Computed values

compound; system; functional; remark; Hf 4f7/2 BE (vs. E_vac of the adsorbate-free surface, one-point calibration to experiment) [eV]
hydroxylated monoclinic HfO2(-111), with 2.3 terminal OH and 2.3 bridging OH per nm²; Hf atom (bonded to 3 N and 5 C) of intact adsorbed HfCp(NMe2)3, coverage 0.76 per nm²; HSE06 ΔSCF on r2SCAN+rVV10 geometries; "its lab check passed, but had no case like this; its calibration, in a metal, may not carry over; less sure for a transition metal in a compound"; 21.19